## Al₂Te₅ in No. 12
r2SCAN+rVV10 results
aluminum 3p occupation number per atom: 1.8
tellurium 5s occupation number per atom: 1.8
centroid of the occupied Te 5s PDOS (E_VBM = 0): -10.92 eV
tellurium 5p occupation number per atom: 4.2
centroid of the occupied Te 5p PDOS (E_VBM = 0): -2.63 eV

## Sc₆Mg₂CN in No. 225
r²SCAN results
scandium 3d occupation number per atom: 1.8
EF-referenced center of mass of the occupied Sc 3d partial DOS: -1.48 eV
carbon 2p occupation number per atom: 3.6
EF-referenced center of mass of the occupied C 2p partial DOS: -2.52 eV
nitrogen 2p occupation number per atom: 4.3
EF-referenced center of mass of the occupied N 2p partial DOS: -4.05 eV

## V₃Cr₃Sn₂ in No. 155
r²SCAN results
tin 5p occupation number per atom: 3.3
EF-referenced center of mass of the occupied Sn 5p partial DOS: -3.65 eV

## TbRhGe₂ in No. 71
r²SCAN results
germanium 4p occupation number per atom: 2.7
EF-referenced center of mass of the occupied Ge 4p partial DOS: -3.17 eV

## ZnIn₂Se₄ in No. 156
r2SCAN+rVV10 results
zinc 3d occupation number per atom: 10
centroid of the occupied Zn 3d PDOS (E_VBM = 0): -6.17 eV
indium 5s occupation number per atom: 1.0
centroid of the occupied In 5s PDOS (E_VBM = 0): -6.74 eV
indium 5p occupation number per atom: 1.6
selenium 4p occupation number per atom: 4.7

## Cu(VO)₂(PO₄)₂ in No. 14
r2SCAN+U results
copper 3d occupation number per atom: 9.2
centroid of the occupied Cu 3d PDOS (E_VBM = 0): -2.77 eV
vanadium 3d occupation number per atom: 3.0
centroid of the occupied V 3d PDOS (E_VBM = 0): -3.62 eV
phosphorus 3p occupation number per atom: 1.0
centroid of the occupied P 3p PDOS (E_VBM = 0): -6.49 eV

## ordered Cd₀.₅Zn₀.₅O in No. 33
r²SCAN results
cadmium 4d occupation number per atom: 9.9
centroid of the occupied Cd 4d PDOS (E_VBM = 0): -6.88 eV
zinc 3d occupation number per atom: 9.9
centroid of the occupied Zn 3d PDOS (E_VBM = 0): -4.42 eV
oxygen 2p occupation number per atom: 5.4
centroid of the occupied O 2p PDOS (E_VBM = 0): -2.56 eV

## RhV₃Te₈ in No. 12
r2SCAN+rVV10 results
rhodium 4d occupation number per atom: 8.3
EF-referenced center of mass of the occupied Rh 4d partial DOS: -2.95 eV
vanadium 3d occupation number per atom: 3.9
EF-referenced center of mass of the occupied V 3d partial DOS: -1.70 eV
tellurium 5s occupation number per atom: 1.9
EF-referenced center of mass of the occupied Te 5s partial DOS: -11.23 eV

## PdCuSn in No. 107
r²SCAN results
tin 5p occupation number per atom: 2.8
EF-referenced center of mass of the occupied Sn 5p partial DOS: -3.93 eV

## Mg₃NiPt₂In₃ in No. 189
r²SCAN results
indium 5p occupation number per atom: 2.6
EF-referenced center of mass of the occupied In 5p partial DOS: -3.36 eV

## Cu5AuZnGa2 in Cmc21
r²SCAN results
copper 3d occupation number per atom: 9.8
EF-referenced center of mass of the occupied Cu 3d partial DOS: -3.26 eV
gold 5d occupation number per atom: 9.7
EF-referenced center of mass of the occupied Au 5d partial DOS: -5.23 eV
zinc 3d occupation number per atom: 10
EF-referenced center of mass of the occupied Zn 3d partial DOS: -7.48 eV

## In₂GeSe₄ in No. 12
r2SCAN+rVV10 results
selenium 4p occupation number per atom: 4.5
centroid of the occupied Se 4p PDOS (E_VBM = 0): -2.88 eV